Computed values

| formula | case | theory | remark | highest occupied state relative to that of the ferroelectric Pca2_1 phase (anion alignment) [eV] | ΔE_C relative to the polar Pca21 phase (aligned at the anions) [eV] |
|---|---|---|---|---|---|
| Hf0.5Zr0.5O2:Ba,W (3.12 and 3.12 cat%, respectively) in the monoclinic P21/c phase | stress-free, one quasi-random Hf15Zr15BaWO64 cell | HSE06 on r2SCAN+rVV10 geometries | not checked against measurements | 0.06 | -0.18 |
| tetragonal (P42/nmc) ZrO2 with Al on 6.25% of the cation sites, Si on 3.12% of the cation sites and compensating vacancies on 1.56% of the O sites | stress-free, one quasi-random Zr29Al2SiO63 cell | HSE06 on r2SCAN+rVV10 geometries | not checked against measurements; the polar phase is strongly distorted | -0.04 | 0.33 |
| antipolar orthorhombic (Pbca) ZrO2 with N on 3.12% of the anion sites and F on 3.12% of the anion sites | stress-free, Zr32O60N2F2 cell | HSE06 on r2SCAN+rVV10 geometries | not checked against measurements | 0.01 | -0.18 |
| tetragonal (P42/nmc) ZrO2 with La on 3.12% of the cation sites and Cl on 1.56% of the anion sites | stress-free, one quasi-random Zr31LaO63Cl cell | HSE06 on r2SCAN+rVV10 geometries | not checked against measurements | -0.11 | 0.23 |
| antipolar orthorhombic (Pbca) ZrO2 with Sr on 6.25% of the cation sites and W on 6.25% of the cation sites | stress-free, one quasi-random Zr28Sr2W2O64 cell | HSE06 on r2SCAN+rVV10 geometries | not checked against measurements | 0.04 | -0.14 |
| antipolar o-Hf0.5Zr0.5O2 (Pbca) with 6.25% of cation sites occupied by Al and 6.25% by P | stress-free, one quasi-random Hf14Zr14Al2P2O64 cell | HSE06 on r2SCAN+rVV10 geometries | not checked against measurements | 0.18 | -0.21 |